crystal, functional, result
interface between Ta(110) and rock salt-structured ZrN(110), r²SCAN+rVV10, work of separation 4.09 J/m²; work of adhesion (at most twice the metal's surface energy) 4.09 J/m²; contact angle 64.6 degrees; spacing 2.31 Å
cubic NaBr(100) on top of orthorhombic InBr(010), r²SCAN+rVV10, work of separation 0.199 J/m²; shortest distance across 3.44 Å; interface dipole -0.119 eV